amorphous Si:H at 10 at.% H concentration (cell composition H₁₂Si₁₀₈), one Kr atom, at one cell's lowest site, centred 2.83 Å from the nearest atom of the undisturbed glass, closest contact Kr to Si 3.01 Å by r2SCAN+rVV10 (remark: not checked against measurements; a learned potential made the glass) => insertion energy (from the gas phase, negative when bound) 0.88 eV, ZPE correction to E_sol 0.02 eV